First-principles data

formula, case, method, remark, shift of the vacuum level by the adsorbate (relative to the adsorbate-free surface) [eV]
α-cristobalite SiO2(101) with 4.9 single silanols per nm², "adsorbed product of the step O-H* + HfCp(NMe2)3 → O-Hf(NMe2)3* + CpH, coverage 0.61 per nm²", r2SCAN on r2SCAN+rVV10 geometries, the product may have lower forms, -0.42
amorphous Al2O3 surface at a coverage of 7.2 OH per nm², "intact adsorbed RuCpEt(CO)2, coverage 0.90 per nm²", r2SCAN on r2SCAN+rVV10 geometries, "one small patch, and a learned potential made the glass; the surface is metastable, as it has a lower form", -0.43
fluorinated monoclinic HfO2(-111) surface (18.3 F/nm²), "intact adsorbed EtOH, coverage 0.76 per nm²", r2SCAN on r2SCAN+rVV10 geometries, "the surface is metastable, as it has a lower form; a bond of the surface opens", -0.62